HfCuGe2 (space group P4/nmm) / r²SCAN+rVV10 / elastic shear modulus 81 GPa / E 202 GPa
La2Ni4SnSb3 (space group P-4m2) / DFT-r2SCAN / mean energy for a set of vacant lattice sites 0.84 eV
ScIn3Se6 (space group R3) / DFT-HSE06 / calculated energy gap 1.23 eV
ZnZrCl₆ (space group P3̄1c, No. 163) / r²SCAN+rVV10 / net spin moment 0.00 μB per atom
ThCo₂Ni₃ (space group Cmmm, No. 65) / revTPSS / mass density 10.87 g/cm³ / total density of states (TDOS) at EF 0.83 per eV per atom
mu-Nb6Co7 (space group R-3m) / DFT-PBEsol / formation energy per atom -0.21 eV atom⁻¹
Mg4TiN4 (space group Cmcm) / DFT-r2SCAN / atomic volume 12.2 A^3/atom
wolframite-type magnesium tungstate (space group P2/c, No. 13) / r²SCAN+rVV10 / separation between the STH level and the top of the valence band 1.93 eV / self-trapping energy for holes 0.687 eV
rock-salt tin selenide(100) slab (space group Fm3̄m, No. 225) / r²SCAN+rVV10 / E_surf 0.34 J/m2
GeV2O6 (space group P42/mnm), (110) surface / DFT-r2SCAN / work function φ 5.46 eV
Rb₃PbF₆ (space group P2₁/c, No. 14) / DFT-r2SCAN / elastic shear modulus 10 GPa / E 26 GPa
hexagonal yttrium indium oxide(112̄0) slab (space group P6₃cm, No. 185) / PET-MAD, on structures that it relaxed and DFT didn't (remark: on (11−20), O next to In, H to O) / E_ads(dissociated H₂O, adjacent fragments, MLIP//MLIP) -1.73 eV
AgIrS2 (space group P21/m), neutral Ir vacancy / DFT-r2SCAN / ΔM_tot per vacancy 0.99 μB
Al₁₅Sn₈NbO₃₂ (space group P1, No. 1) / DFT-r2SCAN / mass density 4.10 g/cm³ / E_coh 5.77 eV atom⁻¹
BaLaAlO4 (space group P212121), (010) surface / DFT-r2SCAN / E_surf 1.10 J/m2
Ni2Ir13 (space group P-1) / DFT-r2SCAN / elastic shear modulus 204 GPa / E 513 GPa
Sc3MnC4 (space group Immm) / DFT-r2SCAN / mass density 4.33 g/cm³ / decomposition energy (negative if stable) -32 meV atom⁻¹ / E_coh 6.27 eV atom⁻¹ / total density of states (TDOS) at EF 0.24 per eV per atom
Li₂SrPbO₄(100) slab (space group I4̄2m, No. 121) / DFT-r2SCAN / E_surf 0.94 J/m2
BaHf7RuO16 (space group P1) / DFT-r2SCAN / formation energy per atom -3.38 eV atom⁻¹
InAl₂P₃ (space group Cc, No. 9), Hᵢ / r²SCAN, against HSE06's band edges / donor CTL below the CB minimum 0.93 eV / energy separation between the deepest defect level and the nearest band edge 0.93 eV / acceptor ionization energy ΔEA from the valence band edge 1.39 eV / formation energy of interstitial H⁺ with the Fermi level at the valence band maximum 0.72 eV
InGa2AlO6 (space group C2/c), (110) surface / band alignment (HSE06, as a correction to r²SCAN) (remark: about 0.4 eV less on a face of like energy) / HSE06 electron injection barrier from cubic SiC 0.26 eV / HSE06 limiting barrier height for carriers from cubic SiC at the most stable facet 0.26 eV
MgIn₂SnAs₄ (space group I4̄2m, No. 121), Cᵢ / the study of a defect (r²SCAN+rVV10, against HSE06's band edges) / energy of formation of the defect with the Fermi energy at the gap centre, in the growth limit that favours it 4.54 eV / midgap interstitial formation energy E_form relative to the elemental phase 4.54 eV
Sc₂Ti₂O₇ (space group C2/m, No. 12) / derived from a search for surface states (r²SCAN) (remark: may differ on a face or cut of like energy) / surface band gap as a percentage of the bulk gap at the semi-local level 95 %
(H₃O)₄AgHfF₁₂ (space group P1̄, No. 2) / r²SCAN+rVV10 / atomic volume 9.7 A^3/atom